Simulation summary

Formula; Symmetry; Functional; Remark; Enthalpy of mixing ΔH_mix from the F222 end members AgIn2NiBi2 and AgIn2NiSb2 [meV atom⁻¹]
BiNi2In4Ag2Sb3; C2; hybrid DFT (HSE06); doubtful: the cell and its end members may not have kept one structure; -8.761